CdSn3Se4 (R-3m) by r2SCAN -> lattice constant a 4.214 Å, lattice constant c 40.96 Å, density 6.204 g/cm³, mean distance to the nearest neighbour 2.955 Å
Pt2CoPdNi4Si4 (Amm2), under biaxial strain of -0.5% in the (001) plane by r2SCAN -> lattice constant a 3.470 Å, lattice constant b 6.955 Å, lattice constant c 12.07 Å, density 10.29 g/cm³, mean distance to the nearest neighbour 2.293 Å, shortest distance from Pt to its first shell of neighbours 2.341 Å